At the DFT (PBE) level, HoTiSi (P4/nmm) (remark: 4f moments left out) shows a magnetic moment per atom of 0.1 μ_B/atom.
At the r²SCAN+rVV10 level, SbO2F (Pnma) shows a magnetic moment per atom of 0.0 μ_B/atom.
According to r2SCAN meta-GGA, CaAl2Ge2 (P-3m1) has a magnetic moment per atom of 0.0 μ_B/atom.
According to HSE06 hybrid DFT, Mg4P2Te (R-3m) has a magnetic moment per atom of 0.0 μ_B/atom.
At the r²SCAN+rVV10 level, GeH4 (I4/mmm) shows a magnetic moment per atom of 0.0 μ_B/atom.
According to r²SCAN+U+rVV10, Cs2AgCrCl6 (P-3m1) has a magnetic moment per atom of 0.0 μ_B/atom.
At the HSE06 hybrid DFT level, KSc(SO4)2 (P-3m1) shows a magnetic moment per atom of 0.0 μ_B/atom.
At the r2SCAN meta-GGA level, K3MnN3 (C2/m) shows a magnetic moment per atom of 0.0 μ_B/atom.
According to r2SCAN meta-GGA, Zr5Sb3 (P6_3/mcm) has a magnetic moment per atom of 0.2 μ_B/atom.
According to r²SCAN+rVV10, RaSrI4 (P4/mmm) has a magnetic moment per atom of 0.0 μ_B/atom.
According to r2SCAN meta-GGA, K2VCoAs2 (P-4m2) has a magnetic moment per atom of 0.1 μ_B/atom.
According to r²SCAN+U, Pr2Mn2O7 (Fd-3m) (remark: 4f moments left out) has a magnetic moment per atom of 0.5 μ_B/atom.